Calculations on Y₂Se₃ [C2/c] with PET-MAD-S 1.6 (machine-learned potential) yield a bulk elastic modulus of 44 GPa.
Calculations on YHfB₄ [P6/mmm] (periodic 1/1 multilayer) with HSE06 yield a bulk elastic modulus of 211 GPa.
Calculations on Ca3YLu2Ni6 [Cmmm] with PET-OMat-S (machine-learned potential) yield a bulk elastic modulus of 60 GPa.
With SevenNet-0 (machine-learned potential), we obtain for BaZn₂AlSn [I4mm] (remark: doubtful: it relaxed to a cell whose proportions differ from the given one's by over 8%) a bulk elastic modulus of 38 GPa.
With LDA, we obtain for Al₄AsP₃ [P3m1] a bulk elastic modulus of 86 GPa.
Calculations on MgGeSe₃ [R3̄] with PBEsol yield a bulk elastic modulus of 61 GPa.
Calculations on CsRbLi2BrCl3 [Cm] with PET-OMat-S (machine-learned potential) yield a bulk elastic modulus of 16 GPa.
With PET-MAD-S 1.6 (machine-learned potential), we obtain for Ba₂Ca₂Ag₄As₃P [Cm] a bulk elastic modulus of 55 GPa.
Calculations on Zr₄AsO₂S [P6̄m2] with PBEsol yield a bulk elastic modulus of 167 GPa.
With PET-OMAD-S (machine-learned potential), we obtain for ScInN₂ [Pmmn] a bulk elastic modulus of 177 GPa.
Calculations on Ta2NbSn3Se6 [P-62m] with MACE-MPA-0 (machine-learned potential) yield a bulk elastic modulus of 60 GPa.
With PBEsol, we obtain for AlGa3N3Sb [Cm] a bulk elastic modulus of 49 GPa.
With PET-OMat-S (machine-learned potential), we obtain for KHBr₂ [R3̄m] a bulk elastic modulus of 9 GPa.
With rVV10, we obtain for SnW₂Se₆ [C2/m] a bulk elastic modulus of 39 GPa.
Calculations on CaPtSn₂Si [I4mm] with PET-OMat-S (machine-learned potential) yield a bulk elastic modulus of 71 GPa.
With PET-MAD-S 1.6 (machine-learned potential), we obtain for Sc₂Te [P6₃/mmc] a bulk elastic modulus of 57 GPa.